GGA-PBEsol gives interstitial O next to a vacancy of Ti in TiSi (space group Pnma) (remark: not checked against measurements) a formation energy relative to that of O's most stable site (extreme Ti-rich limit, where a native defect costs no energy) of 5.51 eV, a formation energy relative to that of O's most stable site (extreme Si-rich limit, where a native defect costs no energy) of 0.00 eV and a formation energy relative to that of O's most stable site (chemical potentials midway between their two extremes) of 2.18 eV.